Simulation summary

r2SCAN predicts that V_As⁰ in U2AsN2 [P-3m1] (30-atom cell, from the pure elements) has an E_form of 2.7 eV. HSE06 predicts that V_N⁰ (site 5 of 7) in indium gallium aluminum nitride (In3GaAl3N7) [R3m] (42-atom cell) has a calculated max. energy gap near E_F of 1.384 eV and a calculated E_gap (HOMO-LUMO) of 0.000 eV.